{"formula": "orthorhombic Ta₃N₅", "case": "+6.75% shear deformation between [001] and [010]", "xc": "SCAN+rVV10", "theoretical minimum vertical band gap [eV]": 1.727}
{"formula": "Ta₅W₂", "sg": "C2/m", "case": "-1% isotropic strain within the (001) plane", "xc": "DFT (r2SCAN)", "electronic DOS in a window of about ±0.2 eV centered on the Fermi energy [states/eV per atom]": 0.870, "E(ε) − E(0) [meV per atom]": 4.136, "mean in-plane normal stress in the tension-positive convention [GPa]": -3.822}
{"formula": "Hf₃Ta₂Se₉Te", "sg": "P3m1", "xc": "hybrid DFT (HSE06)", "remark": "doubtful: it includes the strain energy of another functional's geometry", "formation energy [eV per atom]": -1.20}
{"formula": "BaNa₂GeSSe₃", "sg": "P1", "xc": "DFT (r2SCAN)", "average electron effective mass [m0]": 0.50}